Simulation summary

single Co adatom on Cu(111) with 0.25 ML Pd substituted into the top layer | transition-state theory on PBEsol with r2SCAN+rVV10's prefactor (remark: not checked against measurements; the added element's arrangement is assumed; only a scale, as the barrier is under 3 kT) | single-path hopping rate in the most favorable direction at 400 °C 1.2e+11 s⁻¹
isolated Ta adatom on Mo(110) under 3% biaxial compressive strain | transition-state theory on PBEsol with r2SCAN+rVV10's prefactor (remark: not checked against measurements) | single-path hopping rate in the most favorable direction at 25 °C 6400 s⁻¹ | single-path hopping rate in the most favorable direction at 100 °C 310000 s⁻¹ | single-path hopping rate in the most favorable direction at 250 °C 2.5e+07 s⁻¹ | single-path hopping rate in the most favorable direction at 400 °C 2.9e+08 s⁻¹
one W atom adsorbed on the Au(111) slab with an applied equibiaxial tensile strain of 1.5% | transition-state theory on RPBE with r2SCAN+rVV10's prefactor (remark: not checked against measurements; the adatom is metastable, as it's lower once it enters or rearranges the surface; only a scale, as the barrier is under 3 kT) | single-path hopping rate in the most favorable direction at 250 °C 2.4e+11 s⁻¹ | single-path hopping rate in the most favorable direction at 400 °C 4e+11 s⁻¹
one adsorbed Na atom on the bare (110) surface of InAs | transition-state theory on rev-vdW-DF2 with r2SCAN+rVV10's prefactor (remark: the same calculation in r2SCAN+rVV10 missed its lab check on barriers; the prefactor is assumed, and may be tenfold off) | single-path hopping rate in the most favorable direction at 25 °C 3.7e+08 s⁻¹ | single-path hopping rate in the most favorable direction at 100 °C 2.3e+09 s⁻¹ | single-path hopping rate in the most favorable direction at 250 °C 1.8e+10 s⁻¹ | single-path hopping rate in the most favorable direction at 400 °C 5.6e+10 s⁻¹